DFT results

EAM (force field) predicts that FeCo4Al5 in P4/mmm has a lowest optical-branch frequency at the BZ center (negative for an imaginary mode) of 78.59 cm^-1.
DFT (r2SCAN) gives a neutral Ga-on-Cu antisite defect (Ga_{Cu}) (8-fold site) in LaCu3Ga4 in P4/mmm, tetragonal (periodic cell with 32 atoms) a mean density of states in a window of roughly ±0.4 eV centred on E_F of 0.424 states/eV per atom.
r2SCAN+D3(BJ)+SOC predicts that a neutral vacancy on the Ti sublattice (V_{Ti}) in TiPt6Sn in P4/mmm, tetragonal (32-atom cell, chemical potentials of the pure elements) (remark: doubtful: it includes the strain energy of another functional's geometry) has an energy of formation of 4.31 eV.
DFT (PBEsol) gives the Pt5Ni7(001) surface in C2/m, monoclinic (d_slab = 5.5 Å) a mean NN distance of 2.519 angstrom, a film thickness (nucleus to nucleus) of 3.807 angstrom and a minimum nearest-neighbour distance of 2.462 angstrom.
r2SCAN+D3(BJ)-ATM gives HfZr3Pt4Ga2Bi2 in C2 a harmonic average of the effective mass of holes over crystal directions of 0.424 m_e and an enthalpy of mixing ΔH_mix from the I-42d end members Zr2Pt2GaBi and Hf2Pt2GaBi of -0.374 meV per atom.
hybrid DFT (HSE06) predicts that a neutral Ca vacancy in Ca3AuAl3Ge2 in P31m (27-atom cell) has a mean density of states in a window of roughly ±0.4 eV centred on E_F of 0.230 states/eV per atom.
DFT (r2SCAN) predicts that Ir substituting for Rh (Ir_{Rh}) in MgRh2 in Fd-3m, cubic (1 out of 16) has a mean density of states in a window of roughly ±0.4 eV centred on E_F of 0.922 states/eV per atom.
DFT (LDA) gives Nb substituting for Ti (Nb_{Ti}) in TiGaAl in I41/amd, tetragonal (1 out of 8) a mean density of states in a window of roughly ±0.4 eV centred on E_F of 0.470 states/eV per atom.